First-principles data

| Crystal | Case | Theory | Remark | ¹¹⁵In quadrupolar coupling constant C_Q [MHz] |
|---|---|---|---|---|
| a-InGaZnO$_{4}$ at a low density of 5.53 g/cm³ | In atom (bonded to 5 O and 1 H; to 6 O without the defect; 1.80 Å from the defect) at an O vacancy holding one H (charge -1; as H on metal; the missing O was bonded to 2 In, 1 Ga and 1 Zn; nearest metals Zn at 1.6 Å, In at 2.0 Å, In at 2.7 Å, Ga at 3.3 Å and Zn at 3.4 Å) | LAK on r2SCAN geometries | such values missed their lab check, which had only other elements; a learned potential made the glass; metals trap two of the electrons, and in HSE06 such forms are almost never as stable as charge +1; includes a lasting rearrangement of the glass | -294 |